{"formula": "t-HfO2:Cd (P42/nmc) with 3.12% Cd on the cation sublattice and 1.56% charge-compensating V_O on the O sublattice", "case": "stress-free, one quasi-random Hf31CdO63 cell", "xc": "r²SCAN", "remark": "the same calculation in r2SCAN+rVV10 missed its lab check; the tetragonal cell is distorted, and is tetragonal only on average; the cell is held, and may deform if free; linear only in small fields; functionals disagree widely; the atoms moved further after the cell was relaxed, which leaves some stress", "mean static dielectric constant at fixed strain": 143.5, "lowest principal clamped static permittivity ε^S": 22.2, "intermediate principal value of the clamped static dielectric tensor": 68.2, "highest principal static k value at fixed strain": 340.0}
{"formula": "Cu (111), bare", "case": "reaction benzotriazole → C6H4N3* + H* (by C-H scission), 0.88 nm² cell", "xc": "optB88-vdW//r²SCAN+rVV10", "remark": "r2SCAN+rVV10 missed its lab check on barriers", "ETS − EIS, with the adsorbed state as initial state (IS) [eV]": 1.27, "ΔETS (vs. separated reactants) [eV]": 0.40}
{"formula": "wurtzite AlN", "sg": "P63mc", "case": "vacancy of N, charge 0, spin 1/2, about Cs symmetry, nucleus: N with 4 Al at 1.88 to 1.89 Å, 1.88 Å from the atom with the most spin", "xc": "HSE06", "p contribution to the site's PAW-sphere spin magnetisation [electrons]": 0.033}
{"formula": "Ge substituting for W in amorphous WN", "case": "mean over sites", "xc": "RPBE on r²SCAN geometries", "remark": "not checked against measurements; a learned potential made the glass", "ΔE_sub, reference: bulk Ge, bulk W [eV]": 1.59}
{"formula": "amorphous Si3N4, surface groups: 4.3 NH2/nm² + 4.3 NH/nm²", "case": "reaction Mo(C6H6)2 → Mo(C6H6)* + C6H6, 1.16 nm² cell, gas at 10 Pa", "xc": "transition-state theory on rev-vdW-DF2//r²SCAN+rVV10", "remark": "this method missed its lab check on sticking probabilities; a lower path may exist; a structure isn't fully relaxed; its edge-sharing tetrahedra may be unusually reactive; one patch of a glass that a learned potential made; the saddle may be that of another motion; the slab has a lower form", "log10 of the reaction probability at 250 °C": -18.3}
{"formula": "P21/c monoclinic Hf0.5Zr0.5O2 with 3.12% Gd and 3.12% Ga cation-site substitution and 1.56% compensating O-site vacancies", "case": "stress-free, one quasi-random Hf15Zr15GdGaO63 cell", "xc": "LDA", "mean static dielectric constant at fixed strain": 18.6, "lowest principal clamped static permittivity ε^S": 15.7, "intermediate principal value of the clamped static dielectric tensor": 19.4, "highest principal static k value at fixed strain": 20.6}
{"formula": "wz-AlN:Mg,Sn with 8.33% Mg and 8.33% Sn as percentages of all cation sites", "case": "stress-free, one quasi-random Al40Mg4Sn4N48 cell", "xc": "PBEsol", "remark": "not checked against measurements", "a-axis lattice parameter [Å]": 3.166, "unit-cell edge c [Å]": 5.056}
{"formula": "bare Ir(111)", "case": "O atom (bonded to C, and to Ir of the surface) of intact adsorbed HCOOH, coverage 0.98 per nm²", "xc": "RPBE ΔSCF on r²SCAN+rVV10 geometries", "BE(O 1s) relative to the Fermi edge with single-line experimental calibration [eV]": 532.16}
{"formula": "gaseous TaMe", "case": "name: methyltantalum", "xc": "ωB97M-V//ωB97X-D3(BJ)", "Ta 5d character of the excess-electron orbital in the relaxed anion [%]": 93, "fraction of the relaxed anion's excess-electron orbital outside the occupied free-atom shells [%]": 5, "root-mean-square orbital radius r_rms of the excess electron (relaxed anion) [Å]": 1.6}
{"formula": "bixbyite In2O3", "sg": "Ia-3", "case": "C migration by the vacancy mechanism, path: the lowest for long-range travel, on O's site, paired with a vacancy of O, charge 0", "xc": "PBEsol", "remark": "depends on the cell's size; a rival form or path lies close; not checked against measurements", "lowest eigenvalue of the saddle-point elastic dipole tensor relative to the orientation-averaged ground state (positive for lattice expansion) [eV]": -6.8, "intermediate principal component of the activation elastic dipole, saddle point minus orientation-averaged ground state (positive if it expands the crystal) [eV]": 3.2, "largest principal value of the saddle-point elastic dipole tensor relative to the orientationally averaged ground-state dipole tensor (positive for lattice expansion) [eV]": 8.3}
{"formula": "α-cristobalite SiO2(101) surface with 4.9 single silanol groups per nm²", "case": "N atom (in C9H17HfN2; bonded to 2 C and Hf; accepting an H bond from O; one of 2 alike) of the adsorbed product of the step O-H* + HfCp(NMe2)3 → O-Hf(C5H5)(NMe2)2* + HNMe2, coverage 0.61 per nm²", "xc": "r²SCAN ΔSCF on r²SCAN+rVV10 geometries", "remark": "its lab check passed, but had no case like this; the product may have lower forms", "N 1s XPS peak position on a binding-energy scale zeroed at the adsorbate-free surface's vacuum level and calibrated with one measured line [eV]": 403.52}
{"formula": "In-Ga-Zn oxide (amorphous, 1:3:6 metal atomic ratio)", "case": "O atom (neighbours Ga at 1.83 Å (which has 3 O), Zn at 2.04 Å (4 O), Zn at 2.12 Å (4 O), Zn at 2.21 Å (3 O); 2.49 Å from the defect) at an O vacancy (charge 0; the missing O was bonded to 1 Ga and 3 Zn; nearest metals Zn at 1.4 Å, Zn at 1.6 Å, Zn at 2.0 Å, Ga at 2.5 Å and Zn at 2.9 Å)", "xc": "r²SCAN", "remark": "such values missed their lab check; a learned potential made the glass", "C_Q(¹⁷O) [MHz]": -4.75, "quadrupolar asymmetry parameter ηQ": 0.33}
{"formula": "the reaction CH3C(CH2)CHC(CH2)CH2* + O* → CH3C(CH)CHC(CH2)CH2* + OH* on Ru(10-15)", "xc": "optB88-vdW//rev-vdW-DF2", "remark": "not checked against measurements", "ΔE_rxn (species adsorbed separately) [eV]": 0.46}
{"formula": "Ge–O bond cleavage in Ge(OH)3-OSi(OH)3 (a cluster model of SiGe oxide) by HCl in aqueous solution", "case": "3 further explicit waters, etchant at 1 mol/L, its parts already together, associative path", "xc": "ωB97M-V/C-PCM//B3LYP-D4", "remark": "this method missed its lab check; the change with temperature is unreliable", "log10 of the per-bond transition state theory rate in s⁻¹ at 80 °C with 1 M preformed etchant complex": 8.9}
{"formula": "gaseous ZnEt(iBu)", "case": "name: ethyl(isobutyl)zinc", "xc": "binary-encounter-Bethe (BEB) theory on Hartree-Fock orbitals with an ωB97M-V threshold", "remark": "not checked against measurements", "total electron-impact ionization cross section Q_ion(70 eV) [Å²]": 19.2, "total electron-impact ionization cross section Q_ion(100 eV) [Å²]": 18.8, "total electron-impact ionization cross section Q_ion(200 eV) [Å²]": 15.1, "total electron-impact ionization cross section Q_ion(500 eV) [Å²]": 9.17, "total electron-impact ionization cross section Q_ion(1000 eV) [Å²]": 5.67}
{"formula": "o-ZrO2 (Pca2₁, polar)", "case": "(001) film at +1% biaxial strain", "xc": "r²SCAN", "remark": "not checked against measurements", "mean static dielectric constant at fixed strain": 27.1, "clamped out-of-plane dielectric constant of the film (static)": 28.6, "mean optical dielectric constant": 5.04, "εaa(0) at fixed strain, a being the long axis": 22.4, "static dielectric tensor component ε22 at constant strain": 30.3, "static relative permittivity εr along the polar c-axis at constant strain": 28.6}
{"formula": "gas-phase reaction ZrCl3(OMe) → ZrHCl3 + HCHO", "xc": "PBE0-D3(BJ)", "size of the imaginary frequency along the reaction coordinate at the transition state [cm⁻¹]": 297, "interatomic distance between carbon and hydrogen in the transition state, for the bond that breaks [Å]": 2.358, "interatomic distance between zirconium and oxygen in the transition state, for the bond that breaks [Å]": 2.312, "dTS(Zr-H), forming bond [Å]": 1.864}
{"formula": "clean cobalt (0001) versus OH-terminated amorphous SiO2 (4.1 OH/nm²)", "case": "initial uptake of Hf(NO3)4 with no inhibitor, precursor at 10 Pa", "xc": "transition-state theory on rev-vdW-DF2//r²SCAN+rVV10 (no better than guessing on published processes)", "remark": "this method missed its lab check on sticking probabilities; first steps on ideal surfaces, not a film's selectivity; one patch of a glass that a learned potential made; the slab has a lower form; this approach missed its lab check on selectivity; uptake on Co(0001) may be too high", "log10 of the relative uptake rate on Co(0001) versus SiO2 at 150 °C": 4.7, "log10 of the relative uptake rate on Co(0001) versus SiO2 at 250 °C": 5.0, "log10 of the relative uptake rate on Co(0001) versus SiO2 at 350 °C": 5.2}
{"formula": "VCl3 (vanadium(III) chloride)", "sg": "R-3", "xc": "rev-vdW-DF2", "remark": "has imaginary modes; open d shells are described poorly without a U; only collinear orders in a small cell were searched", "M_tot per f.u. [Bohr magnetons]": 2, "maximum magnetic moment on an individual atom [Bohr magnetons]": 1.86}
{"formula": "GaP", "sg": "F-43m", "case": "Y on Ga's site at the intrinsic stacking fault on (111), charge 0, relative to its site in the bulk", "xc": "HSE06 on r²SCAN geometries (VASP)", "remark": "not checked against measurements", "site energy at 0.4 Å from the fault center toward the cation face (hexagonal stacking) [eV]": -0.180, "site energy at 2.8 Å from the fault center toward the anion face (hexagonal stacking) [eV]": -0.061}
{"formula": "tetragonal (P42/nmc) ZrO2 with Y on 6.25% of the cation sites and compensating vacancies on 1.56% of the O sites, with the dopants filling adjacent cation planes in turn, normal to the polar phase's b axis", "case": "stress-free, Zr30Y2O63 cell", "xc": "r²SCAN+rVV10", "mean optical dielectric constant": 5.03}
{"formula": "SnO2 (P42/mnm) heavily doped with W to 1.7×10²¹ cm⁻³ (6.25% substitution of Sn)", "case": "periodic array of neutral dopants, at the undoped r2SCAN lattice, no spin-orbit coupling", "xc": "LAK on r²SCAN geometries", "remark": "the same calculation in HSE06 missed its lab check; dopant states pin the Fermi level, so the carrier count is an estimate", "εF − εv [eV]": 3.179, "blue shift of the absorption edge [eV]": 1.116, "m*e,opt [m0]": 0.367, "Drude plasma frequency [eV]": 1.48}
{"formula": "electron-impact ion-pair formation from gas-phase P(O)H giving PH⁺ and O⁻", "xc": "B2GP-PLYP-D3(BJ)//ωB97X-D3(BJ)", "remark": "not checked against measurements", "thermodynamic threshold (T = 0 K) [eV]": 14.42}
{"formula": "bare Al(111)", "case": "surface Al atom (bonded to 2 Al, and to C, N and Si of the adsorbate; 2.1 Å above the adsorbate-free surface's top heavy atom) beside the adsorbed product of the step SiMe3* → SiMe2* + Me* (earlier: SiMe3(NMe2) dissociates at its bond to NMe2), coverage 0.91 per nm²", "xc": "PBEsol ΔSCF on r²SCAN+rVV10 geometries", "remark": "its lab check passed, but had no case like this; the product may have lower forms", "BE(Al 2p3/2) relative to the Fermi edge with single-line experimental calibration [eV]": 72.59, "aluminum 2p3/2 core-electron binding energy shift (ΔCEBE) from the same level in the substrate [eV]": -0.06}